{"formula": "beta-silicon carbide", "xc": "DFT-LDA", "energy of formation [eV/atom]": -0.27, "experimental value": "formation enthalpy = -65.3 kJ/mol (β, cubic, 298 K)"}
{"formula": "germanium monotelluride (GeTe)", "sg": "F4̄3m", "xc": "rev-vdW-DF2", "energy of formation [eV/atom]": 0.22, "experimental value": "GeTe (R3m): formation enthalpy = -7.8 kcal/mol (298 K)"}
{"formula": "Sn₂AsBr", "sg": "Amm2", "xc": "rVV10", "energy of formation [eV/atom]": -0.29}
{"formula": "Ga₅AlAs₅Sb", "sg": "P3m1", "xc": "MACE-MPA-0 (machine-learned potential)", "energy of formation [eV/atom]": -0.32}
{"formula": "TaTiSe₄", "sg": "P3̄m1", "xc": "vdW-DF", "remark": "doubtful: it includes the strain energy of another functional's geometry", "energy of formation [eV/atom]": -0.83}
{"formula": "In₅P₂As₃", "sg": "Cm", "xc": "DFT (PBEsol)", "energy of formation [eV/atom]": -0.20}
{"formula": "BaPbTi₂O₆", "sg": "P4/mmm", "xc": "DFT (PBE)", "energy of formation [eV/atom]": -2.69}
{"formula": "PbGe₇", "sg": "P3m1", "xc": "PET-OMAD-S (machine-learned potential)", "energy of formation [eV/atom]": 0.11}
{"formula": "Pt3Zn3Al2", "sg": "R3m", "xc": "RPBE", "energy of formation [eV/atom]": -0.48}
{"formula": "low-cristobalite AlPO4", "sg": "C2221", "xc": "r2SCAN meta-GGA", "energy of formation [eV/atom]": -2.92, "experimental value": "AlPO4 (phase not stated): formation enthalpy = -1733.8 kJ/mol, or -2.9949 eV/atom (single crystal, 298 K)"}
{"formula": "GeSiO₄", "sg": "Cmmm", "xc": "DFT (PBE)", "energy of formation [eV/atom]": -2.09}
{"formula": "Sr₂HfGeO₆", "sg": "Fm3̄m", "xc": "DFT-LDA", "remark": "doubtful: it includes the strain energy of another functional's geometry", "energy of formation [eV/atom]": -3.29}
{"formula": "IrPdGe", "sg": "P4/nmm", "xc": "PET-OMAD-S (machine-learned potential)", "energy of formation [eV/atom]": -0.29}
{"formula": "AlB₅P₆", "sg": "P6̄m2", "xc": "revPBE+D3(BJ)", "energy of formation [eV/atom]": 0.41}
{"formula": "ZrTaSi4", "sg": "F222", "xc": "DFT (PBE)", "energy of formation [eV/atom]": -0.50}
{"formula": "B3 silver(I) bromide", "xc": "r2SCAN meta-GGA", "energy of formation [eV/atom]": -0.52, "experimental value": "AgBr (bromargyrite, Fm-3m): formation enthalpy = -100.4 kJ/mol (298 K)"}